First-principles data

1. 2H-MoSe$_2$:Br (P63/mmc, 6.25% Se-site substitution, [Br] = 2.0×10²¹ cm⁻³), layered bulk, periodic dopants (q = 0), undoped r2SCAN+rVV10 cell, w/o SOC: HSE06 on r2SCAN+rVV10 geometries (remark: not checked against measurements; its carriers are neither clearly free nor bound) calculated mean energy of the majority-spin impurity band in the gap (above the valence band edge) 1.06 eV, calculated bottom of the majority-spin impurity band in the gap (above the valence band edge) 0.60 eV, calculated top of the majority-spin impurity band in the gap (above the valence band edge) 1.65 eV, filling of the majority-spin impurity band in the gap 89 %, share on Br of the majority-spin impurity band in the gap 6 %, share on Br's neighbors of the majority-spin impurity band in the gap 80 %
2. InGaZnO$_4$:W (R3m, 25% substitution on the In site, [W] = 3.1×10²¹ cm⁻³), crystal with separate Ga and Zn layers, neutral dopants in a periodic supercell, undoped r2SCAN lattice parameters, without SOC: TASK on r2SCAN geometries (remark: not checked against measurements; dopant states pin the Fermi level, so the carrier count is an estimate) calculated mean energy of the majority-spin impurity band in the gap (above the valence band edge) 2.84 eV, calculated bottom of the majority-spin impurity band in the gap (above the valence band edge) 2.48 eV, calculated top of the majority-spin impurity band in the gap (above the valence band edge) 3.03 eV, filling of the majority-spin impurity band in the gap 100 %, share on W of the majority-spin impurity band in the gap 78 %, share on W's neighbors of the majority-spin impurity band in the gap 9 %
3. 4H-SiC (P63mc) with Ga on 1.56% of the C sites (7.6×10²⁰ cm⁻³), periodic array of neutral dopants, site beside 4 Si (hexagonal), at the undoped r2SCAN lattice, site symmetry 3m, no spin-orbit coupling: r2SCAN (remark: not checked against measurements; another form is close in energy, and other methods may prefer it) calculated mean energy of the majority-spin impurity band in the gap (above the valence band edge) 0.81 eV, calculated bottom of the majority-spin impurity band in the gap (above the valence band edge) 0.55 eV, calculated top of the majority-spin impurity band in the gap (above the valence band edge) 1.06 eV, filling of the majority-spin impurity band in the gap 100 %, share on Ga of the majority-spin impurity band in the gap 29 %, share on Ga's neighbors of the majority-spin impurity band in the gap 24 %
4. Mo-doped ZnO (P63mc, 2.78% of Zn sites substituted, 1.2×10²¹ cm⁻³), periodic dopant array, charge state q = 0, cell fixed to the undoped r2SCAN lattice, local symmetry 3m, no SOC: HSE06 on r2SCAN geometries (remark: not checked against measurements) calculated mean energy of the majority-spin impurity band in the gap (above the valence band edge) 0.97 eV, calculated bottom of the majority-spin impurity band in the gap (above the valence band edge) 0.95 eV, calculated top of the majority-spin impurity band in the gap (above the valence band edge) 0.99 eV, filling of the majority-spin impurity band in the gap 100 %, share on Mo of the majority-spin impurity band in the gap 68 %, share on Mo's neighbors of the majority-spin impurity band in the gap 21 %
5. InP:O (F-43m, N_O = 6.1×10²⁰ cm⁻³, 3.12% of P sites), neutral dopants in a periodic supercell, lattice constants fixed at the undoped r2SCAN+rVV10 values, without SOC: TASK on r2SCAN geometries (remark: not checked against measurements; its carriers are neither clearly free nor bound) calculated mean energy of the majority-spin impurity band in the gap (above the valence band edge) 1.24 eV, calculated bottom of the majority-spin impurity band in the gap (above the valence band edge) 0.74 eV, calculated top of the majority-spin impurity band in the gap (above the valence band edge) 1.35 eV, filling of the majority-spin impurity band in the gap 96 %, share on O of the majority-spin impurity band in the gap 8 %, share on O's neighbors of the majority-spin impurity band in the gap 35 %
6. 4H polytype of SiC (P6₃mc) with bismuth substituted for 2.08% of its silicon atoms (1.0×10²¹ dopants per cm³), dopants: neutral and periodic, site: quasi-cubic, neighbors: 4 C, lattice: undoped r2SCAN, site symmetry: 3m, SOC: off: HSE06 on r2SCAN geometries (remark: not checked against measurements; another form is close in energy, and other methods may prefer it) calculated mean energy of the majority-spin impurity band in the gap (above the valence band edge) 2.89 eV, calculated bottom of the majority-spin impurity band in the gap (above the valence band edge) 2.39 eV, calculated top of the majority-spin impurity band in the gap (above the valence band edge) 2.98 eV, filling of the majority-spin impurity band in the gap 79 %, share on Bi of the majority-spin impurity band in the gap 32 %, share on Bi's neighbors of the majority-spin impurity band in the gap 39 %
7. 2H-MoSe2 (P63/mmc) with Re on 3.12% of the Mo sites (5.0×10²⁰ cm⁻³), bulk layered crystal, periodic array of neutral dopants, at the undoped r2SCAN+rVV10 lattice, no spin-orbit coupling: TASK on r2SCAN+rVV10 geometries (remark: not checked against measurements; its carriers are neither clearly free nor bound) calculated mean energy of the majority-spin impurity band in the gap (above the valence band edge) 1.19 eV, calculated bottom of the majority-spin impurity band in the gap (above the valence band edge) 1.08 eV, calculated top of the majority-spin impurity band in the gap (above the valence band edge) 1.35 eV, filling of the majority-spin impurity band in the gap 65 %, share on Re of the majority-spin impurity band in the gap 23 %, share on Re's neighbors of the majority-spin impurity band in the gap 7 %
8. GaN (P63mc) with Ge on 2.08% of the N sites (9.2×10²⁰ cm⁻³), periodic array of neutral dopants, at the undoped r2SCAN lattice, no spin-orbit coupling: TASK on r2SCAN geometries (remark: not checked against measurements; the valence band edge is ill-defined) calculated mean energy of the majority-spin impurity band in the gap (above the valence band edge) 0.72 eV, calculated bottom of the majority-spin impurity band in the gap (above the valence band edge) 0.62 eV, calculated top of the majority-spin impurity band in the gap (above the valence band edge) 0.79 eV, filling of the majority-spin impurity band in the gap 100 %, share on Ge of the majority-spin impurity band in the gap 29 %, share on Ge's neighbors of the majority-spin impurity band in the gap 22 %
9. InP:C (F-43m, N_C = 7.3×10²⁰ cm⁻³, 3.7% of In sites), periodic array of neutral dopants, at the undoped r2SCAN+rVV10 lattice, site symmetry 3m, no spin-orbit coupling: LAK on r2SCAN geometries (remark: not checked against measurements; another form is close in energy, and other methods may prefer it) calculated mean energy of the majority-spin impurity band in the gap (above the valence band edge) 0.36 eV, calculated bottom of the majority-spin impurity band in the gap (above the valence band edge) 0.24 eV, calculated top of the majority-spin impurity band in the gap (above the valence band edge) 0.43 eV, filling of the majority-spin impurity band in the gap 100 %, share on C of the majority-spin impurity band in the gap 27 %, share on C's neighbors of the majority-spin impurity band in the gap 23 %
10. indium-doped 3C-SiC (F-43m) with [In_Si] = 7.6×10²⁰ cm⁻³ (1.56% of that sublattice), periodically repeated neutral dopants, lattice constants fixed at the undoped r2SCAN values, no SOC: LAK on r2SCAN geometries (remark: not checked against measurements; its carriers are neither clearly free nor bound; the valence band edge is ill-defined) calculated mean energy of the majority-spin impurity band in the gap (above the valence band edge) 0.07 eV, calculated bottom of the majority-spin impurity band in the gap (above the valence band edge) 0.00 eV, calculated top of the majority-spin impurity band in the gap (above the valence band edge) 0.14 eV, filling of the majority-spin impurity band in the gap 98 %, share on In of the majority-spin impurity band in the gap 10 %, share on In's neighbors of the majority-spin impurity band in the gap 25 %
11. 2H-MoS2 (P63/mmc) with Br on 6.25% of the S sites (2.3×10²¹ cm⁻³), bulk layered crystal, periodic array of neutral dopants, at the undoped r2SCAN+rVV10 lattice, no spin-orbit coupling: HSE06 on r2SCAN+rVV10 geometries (remark: not checked against measurements) calculated mean energy of the majority-spin impurity band in the gap (above the valence band edge) 1.08 eV, calculated bottom of the majority-spin impurity band in the gap (above the valence band edge) 0.57 eV, calculated top of the majority-spin impurity band in the gap (above the valence band edge) 1.76 eV, filling of the majority-spin impurity band in the gap 89 %, share on Br of the majority-spin impurity band in the gap 10 %, share on Br's neighbors of the majority-spin impurity band in the gap 73 %
12. InGaZnO$_4$:Ce (R3m, 25% substitution on the Ga site, [Ce] = 3.1×10²¹ cm⁻³), crystal with separate Ga and Zn layers, neutral dopants in a periodic supercell, undoped r2SCAN lattice parameters, without SOC: HSE06 on r2SCAN geometries (remark: not checked against measurements) calculated mean energy of the majority-spin impurity band in the gap (above the valence band edge) 2.90 eV, calculated bottom of the majority-spin impurity band in the gap (above the valence band edge) 2.42 eV, calculated top of the majority-spin impurity band in the gap (above the valence band edge) 3.03 eV, filling of the majority-spin impurity band in the gap 99 %, share on Ce of the majority-spin impurity band in the gap 88 %, share on Ce's neighbors of the majority-spin impurity band in the gap 1 %